Q: What does r2SCAN give for an O atom (neighbours Ga at 1.93 Å (which has 4 O), In at 2.16 Å (5 O), In at 2.17 Å (6 O), In at 2.34 Å (6 O); 2.5 Å from the defect) at an O vacancy (charge 0; the missing O was bonded to 3 In and 1 Ga; nearest metals In at 1.8 Å, In at 2.0 Å, In at 2.2 Å, Ga at 2.4 Å and Ga at 3.3 Å) in InGaZnO4 in the amorphous state (remark: not checked against measurements; a learned potential made the glass; with the core hole its sign may differ)?
A: The initial-state O 1s core-level binding energy shift relative to the O average in the defect-free film is 0.28 eV and the O 1s BE shift (initial state only, same atom, defective minus pristine) is 0.46 eV.